First-principles data

According to strained cells' levels (r²SCAN, without spin-orbit coupling), HP3-SiS2 has a conduction-band deformation potential of 2.7 eV.

According to AMSET without the carriers' screening of phonons (r²SCAN's bands fitted to HSE06's, with spin-orbit coupling), spinel Mg2GeO4 has a polar optical phonon (POP) fraction of intrinsic hole scattering at 300 K of 84 %, a thermoelectric power factor (PF) anisotropy ratio, best/worst axis, with hole doping optimized for the best axis (AMSET, T = 300 K) of 1.0, an AMSET best-axis power factor S²σ at optimal hole doping at 300 K of 10.2 μW/(cm K²), a p-type conductivity at p = 10¹⁹ cm⁻³ and 300 K (AMSET) of 9 S/cm and a μp from AMSET at 300 K and 10¹⁹ holes/cm³ of 6 cm² V⁻¹ s⁻¹.

At the harmonic phonons in HSE06 (as a correction to r²SCAN's) level, Mg1 O4 Te1 in P2/c shows a 1D u_rms (O, 298 K, HSE06) of 0.072 Å and a centroid of the O partial phonon DOS (HSE06) of 496 1/cm.

According to time-dependent r²SCAN, B4 Ti3 in Immm has a position of the main maximum of −Im(1/ε) in TD-DFT of 22.5 eV.

At the r2SCAN level, SrCaMgP2 in Cmc21 shows an ε∞ (r2SCAN) of 7.09.

According to AMSET without the carriers' screening of phonons (r²SCAN's bands fitted to HSE06's, with spin-orbit coupling), ordered In0.5Al0.5Sb in I-42d has a Seebeck coefficient calculated with AMSET at 900 K and an electron concentration of 10¹⁹ cm⁻³ of -361 μV K⁻¹ and a 1/τ_POP (electrons, pure crystal, 900 K) of 29.7 per ps.

According to r²SCAN0, K2NiF4-type Ca2GeO4 in I4/mmm (remark: without LO-TO splitting) has an ω_max(Γ) of 760 1/cm.

According to r2SCAN, In2 Se1 Sn1 in I-42d has an EPC constant λ at a p-type doping level of 0.05 holes/atom (r2SCAN) of 0.863, a r2SCAN ωln for hole doping of 0.05 per atom of 7.6 meV, a superconducting critical temperature Tc at a hole doping of 0.05 per atom (anisotropic theory, r2SCAN) of 4.6 K and a superconducting Tc at 0.05 holes/atom (r2SCAN) of 4.4 K.

According to r2SCAN, Sc1 Se3 Y1 in Pnma has an ε∞ (r2SCAN) of 8.55.

At the Eliashberg theory (on r²SCAN's linear response, with PBEsol's spin-orbit correction) level, D1a WNi4 shows a Sommerfeld constant from r2SCAN with any spin-orbit coupling correction included of 13.50 mJ/(mol K²), an anisotropic Migdal–Eliashberg critical temperature Tc (r²SCAN, SOC-corrected where applicable) of 0.0 K, a λe-ph of 0.24, a superconducting critical temperature Tc from the isotropic Eliashberg equations of 0.0 K, a λ × mean-squared phonon energy from r2SCAN (SOC correction included, if any) of 139 meV² and a logarithmic average phonon frequency ω_log in r2SCAN, including any spin-orbit correction of 21.7 meV.

At the r2SCAN level, Hf1 Re2 Ta1 in Fm-3m shows a V/N of 16.7 Å^3/atom.

According to HSE06, Dy1 O6 Sb1 Sn1 in P312 has a V/N of 13.0 Å^3/atom.

At the r²SCAN+rVV10 level, N1 Sc2 in R-3m shows a bandwidth of hyperbolic dispersion of 0.00 eV, a chroma C* of 20, a CIELAB lightness of 70, an a* (+ red, − green) of 1, a b* value of 20 and a lowest principal plasma energy of 2.06 eV.

At the HSE06 level, Sr2Sc2Ge2O in I4/mmm shows a computed band gap of 0.00 eV.

According to r²SCAN+rVV10, a Cu1 K1 Se1(11-24) slab in P6_3/mmc has a surface energy of 0.48 J/m².

According to r²SCAN+U, harmunite (CaFe2O4) has a magnetic moment per atom of 0.00 μ_B/atom.